PBEsol run on Cs4OI2 [I4/mmm] (remark: doubtful) finished: hole effective mass (harmonic mean over directions) = 0.994 m0